Simulation summary

At the HSE06+D3(BJ) level, VOCl (Pmmn) (+2.25% biaxial strain in the (001) plane) shows a calculated band gap of 2.5 eV. As measured, unstrained VOCl (Pmmn) has a band gap of 2.0 eV (bulk).